DFT results

| Crystal | Symmetry | Case | Functional | Remark | Result |
|---|---|---|---|---|---|
| Zr3C2 | R-3m | (11-20)-oriented surface, 9.9 Å film | r²SCAN | - | electronic density of states near the Fermi level (within about 0.2 eV) 0.636 states/eV per atom |
| HfAgZn | - | (11-20) film, about 9 Å thick, with In for the outermost Ag | HISS | - | electronic density of states near the Fermi level (within about 0.2 eV) 0.425 states/eV per atom |
| Pb4SnSe2Te3 | I4mm | (100) surface, 4.4 Å film | WC | - | ionisation energy 4.6 eV |
| AgCu9 | C2/m | - | r²SCAN+D4 | doubtful: it includes the strain energy of another functional's geometry | ΔH_f 0.0 eV/atom |
| 1T-TiS2 | P-3m1 | As substituting for Ti, 1 in 9 | LDA | doubtful: it includes the strain energy of another functional's geometry | energy of substitution 4.4 eV |
| Ta2Pd | Fmmm | - | HSE | - | electronic density of states near the Fermi level (within about 0.4 eV) 0.648 states/eV per atom |
| Y5Ru2Au | Fmmm | point defect V(Ru)^0 (site 1 of 2), 32-atom cell, from the pure elements | GGA-PBEsol | - | formation enthalpy 1.1 eV |
| MnFe5Ni4 | P4mm | - | SevenNet-l3i5 (machine-learned potential) | - | isotropic shear modulus μ (Hill approximation) 71.62 GPa; polycrystalline Young's modulus (Hill) 190.0 GPa; stiffness matrix element C11 267.4 GPa; stiffness matrix element C12 100.3 GPa; stiffness matrix element C13 166.4 GPa; stiffness matrix element C33 254.6 GPa |
| Co2Al2Ge | P-3m1 | point defect Ge(Al)^0, 30-atom cell | r²SCAN+rVV10 | - | electronic density of states near the Fermi level (within about 0.4 eV) 0.545 states/eV per atom |
| Sc2SbSe | P-6m2 | point defect Bi(Sb), 1 in 12 | r²SCAN | - | cell parameter a 4.015 Å; cell length c 6.727 Å; mean dopant-site bond length (CN = 6) 2.929 Å; relative change in volume per atom 0.283 % |
| NiAs-type AuSn | - | point defect Fe(Au), 1 in 16 | HSE | doubtful: it includes the strain energy of another functional's geometry | energy of substitution 0.6 eV |
| Zr2PdAl | P4/mmm | point defect Ta(Zr), 1 in 16 | v2-sregTM | - | electronic density of states near the Fermi level (within about 0.4 eV) 0.743 states/eV per atom |